* ordered PtGe$_{0.25}$Si$_{0.75}$ (space group P2$_{1}$): PET-OMat-S (machine-learned potential) lowest optical-branch frequency at the BZ center (negative for an imaginary mode) 41.63 cm⁻¹
* gallium monoselenide (GaSe), 2D form, uniaxial strain of +3% in the sheet plane, transverse to the shortest primitive vector: r²SCAN+D3(BJ)-ATM lowest optical-branch frequency at the BZ center (negative for an imaginary mode) 57.01 cm⁻¹
* caesium hexafluorogermanate (Cs$_{2}$GeF$_{6}$) (space group Fm$\bar{3}$m), keeping the Cs$_{2}$SiF$_{6}$ lattice: PET-MAD-S 1.6+D3(BJ) (machine-learned potential) lowest optical-branch frequency at the BZ center (negative for an imaginary mode) 80.22 cm⁻¹
* Na2Li2OS (space group R-3m): GGA-PBE (remark: doubtful) lowest optical-branch frequency at the BZ center (negative for an imaginary mode) -204.8 cm⁻¹
* titanium orthosilicate (TiSiO$_{4}$) (space group Cmmm), biaxially strained by +1% in the (001) plane, cell otherwise fixed: PET-OMat-S (machine-learned potential) lowest optical-branch frequency at the BZ center (negative for an imaginary mode) 53.07 cm⁻¹
* ZrSiC$_{2}$ (space group P6$_{3}$mc): r²SCAN lowest optical-branch frequency at the BZ center (negative for an imaginary mode) 49.44 cm⁻¹
* hcp aluminium (space group P6$_{3}$/mmc), sheared by +3% between the [1$\bar{1}$00] and [11$\bar{2}$0] axes: GGA-PBE lowest optical-branch frequency at the BZ center (negative for an imaginary mode) 139.7 cm⁻¹
* Li$_{3}$Pb (space group Fm$\bar{3}$m), keeping the Li$_{3}$Ge lattice: PET-OMAD-S (machine-learned potential) lowest optical-branch frequency at the BZ center (negative for an imaginary mode) 257.9 cm⁻¹
* Ga$_{2}$AlNAs$_{2}$ (space group P3m1): GGA-PBEsol lowest optical-branch frequency at the BZ center (negative for an imaginary mode) 53.87 cm⁻¹
* antifluorite dipotassium selenide (space group Fm$\bar{3}$m), +3% (001) biaxial strain: GGA-PBEsol lowest optical-branch frequency at the BZ center (negative for an imaginary mode) 109.2 cm⁻¹, average high-frequency dielectric constant 3.361, long-wavelength refractive index n$_{∞}$ averaged over polarisation directions 1.833, refractive index difference n$_{e}$ − n$_{o}$ -0.001
* ordered Al$_{0.5}$Ga$_{0.5}$BP$_{2}$ (space group P$\bar{4}$2m): DFT-LDA lowest optical-branch frequency at the BZ center (negative for an imaginary mode) 151.6 cm⁻¹
* Cd$_{2}$ZnTe$_{3}$ (space group I$\bar{4}$m2): bond-order (force field) lowest optical-branch frequency at the BZ center (negative for an imaginary mode) 59.94 cm⁻¹
* AlAsO4 (space group I-4), -3% uniaxial strain along [001], other dimensions held: GGA-PBEsol lowest optical-branch frequency at the BZ center (negative for an imaginary mode) 143.1 cm⁻¹, average high-frequency dielectric constant 2.484, long-wavelength refractive index n$_{∞}$ averaged over polarisation directions 1.576, refractive index difference n$_{e}$ − n$_{o}$ 0.003 [measured: unstrained AlAsO4 (trigonal, P3121): refractive index 1.596 (at 589.6 nm)]
* cadmium dibromide (CdBr$_{2}$), 2D form: PBE+D3(BJ) lowest optical-branch frequency at the BZ center (negative for an imaginary mode) 71.01 cm⁻¹
* chalcopyrite magnesium silicon diphosphide: GGA-PBEsol lowest optical-branch frequency at the BZ center (negative for an imaginary mode) 114.7 cm⁻¹
* LuBi$_{2}$O$_{4}$Cl (space group P4/mmm): GGA-PBE lowest optical-branch frequency at the BZ center (negative for an imaginary mode) 53.31 cm⁻¹, average high-frequency dielectric constant 5.445
* AgAuY$_{2}$O$_{4}$ (space group P$\bar{6}$m2): GGA-PBEsol lowest optical-branch frequency at the BZ center (negative for an imaginary mode) 29.44 cm⁻¹
* Hg2ClI (space group I4mm), +3% uniaxial strain along [110], other dimensions held: rev-vdW-DF2 lowest optical-branch frequency at the BZ center (negative for an imaginary mode) 29.74 cm⁻¹
* Sr$_{3}$ZrOsO$_{7}$ (space group I4mm): SevenNet-0 (machine-learned potential) lowest optical-branch frequency at the BZ center (negative for an imaginary mode) 36.77 cm⁻¹
* trigonal tellurium, at 1.5 GPa: vdW-DF-C09 lowest optical-branch frequency at the BZ center (negative for an imaginary mode) 76.63 cm⁻¹
* ordered Si$_{0.5}$Ge$_{0.125}$Sn$_{0.375}$ (space group Cm): PET-MAD-S 1.6 (machine-learned potential) lowest optical-branch frequency at the BZ center (negative for an imaginary mode) 63.70 cm⁻¹
* SnZnSe2 (space group R-3m): GGA-PBE lowest optical-branch frequency at the BZ center (negative for an imaginary mode) -44.22 cm⁻¹
* In$_{2}$GaPAs$_{2}$ (space group Cm), +1% (001) biaxial strain: SevenNet-l3i5 (machine-learned potential) lowest optical-branch frequency at the BZ center (negative for an imaginary mode) 67.49 cm⁻¹
* ordered Ga$_{0.5}$Al$_{0.5}$Sb (space group R3m): MACE-MPA-0 (machine-learned potential) lowest optical-branch frequency at the BZ center (negative for an imaginary mode) 50.08 cm⁻¹
* cubic strontium titanium trioxide: GGA-PBEsol lowest optical-branch frequency at the BZ center (negative for an imaginary mode) -69.97 cm⁻¹, average high-frequency dielectric constant 6.378 [measured: electronic permittivity 6.1 (refractive index squared)]
* Zn$_{3}$PbSn$_{2}$P$_{6}$ (space group P$\bar{4}$m2): GGA-PBE lowest optical-branch frequency at the BZ center (negative for an imaginary mode) 44.42 cm⁻¹
* ordered Si$_{0.5}$Ge$_{0.5}$ (space group P$\bar{3}$m1): GGA-PBE lowest optical-branch frequency at the BZ center (negative for an imaginary mode) 78.23 cm⁻¹
* AlMoN$_{2}$ (space group P$\bar{3}$m1): PET-OMat-S (machine-learned potential) lowest optical-branch frequency at the BZ center (negative for an imaginary mode) 224.9 cm⁻¹
* Sn3S2Se4 (space group P3m1): PET-OMAD-S+D3(BJ) (machine-learned potential) (remark: doubtful: it relaxed to a cell whose proportions differ from the given one's by over 8%) lowest optical-branch frequency at the BZ center (negative for an imaginary mode) 31.31 cm⁻¹
* Cs2Pt3S2Se2 (space group Fmm2), -3% uniaxial strain along [100]: SevenNet-l3i5 (machine-learned potential) lowest optical-branch frequency at the BZ center (negative for an imaginary mode) 36.37 cm⁻¹
* matlockite PbFCl, biaxially strained by -2.25% in the (001) plane, cell otherwise fixed: CHGNet 0.3.0 (machine-learned potential) lowest optical-branch frequency at the BZ center (negative for an imaginary mode) 51.77 cm⁻¹
* AuAg$_{2}$Sn (space group P3m1): PET-OMat-S (machine-learned potential) lowest optical-branch frequency at the BZ center (negative for an imaginary mode) 39.05 cm⁻¹